DFT results

According to r2SCAN+U, 12R-F6FeLiRb2 has a C11 of 82.0 GPa, a C12 of 29.2 GPa, a C13 of 23.8 GPa, a C33 of 93.6 GPa, a C44 of 20.9 GPa and a C14 of 3.0 GPa.
At the r2SCAN level, monoclinic B2F3Gd3O6 (C2/c) shows a C46 of 1.2 GPa.
According to r2SCAN+rVV10, rhombohedral BaGeIrSr (R3m) has a C11 of 69.5 GPa, a C12 of 36.3 GPa, a C13 of 6.6 GPa, a C33 of 35.2 GPa, a C44 of 2.4 GPa and a C14 of 1.0 GPa.
According to r2SCAN, monoclinic Cu3La4Ni (Pm) has a C46 of -0.7 GPa.
At the r2SCAN level, tetragonal SbZn2Zr (I-4m2) shows a C11 of 158 GPa, a C12 of 90.3 GPa, a C13 of 53.9 GPa, a C33 of 194 GPa, a C44 of 69.6 GPa and a C66 of 98.5 GPa.
According to r2SCAN, monoclinic Al2TiV6 (C2/m) has a C11 of 220 GPa, a C12 of 88.9 GPa, a C13 of 51.7 GPa, a C22 of 261 GPa, a C23 of 57.3 GPa and a C33 of 273 GPa.
At the r2SCAN+U level, rhombohedral FeNbNi2O6 (R3) shows a C15 of -1.4 GPa.
At the r2SCAN level, monoclinic Ag2S2Se2SiSr (C2) shows a C46 of 0.4 GPa.
At the r2SCAN level, monoclinic AlF5Sr (P2_1/c) shows a C11 of 139 GPa, a C12 of 37.6 GPa, a C13 of 54.4 GPa, a C22 of 147 GPa, a C23 of 33.4 GPa and a C33 of 119 GPa.
At the r2SCAN level, Ca3UO6 (P21/c) shows a C46 of -2.0 GPa.
At the r2SCAN level, monoclinic B3O6Sb (C2) shows a C44 of 21.5 GPa, a C55 of 84.5 GPa, a C66 of 79.4 GPa, a C15 of -53.5 GPa, a C25 of 13.4 GPa and a C35 of -47.8 GPa.
At the r2SCAN level, Y6As5S (C2/m) shows a C44 of 72.0 GPa, a C55 of 71.5 GPa, a C66 of 58.8 GPa, a C15 of -17.4 GPa, a C25 of 18.1 GPa and a C35 of 0.5 GPa.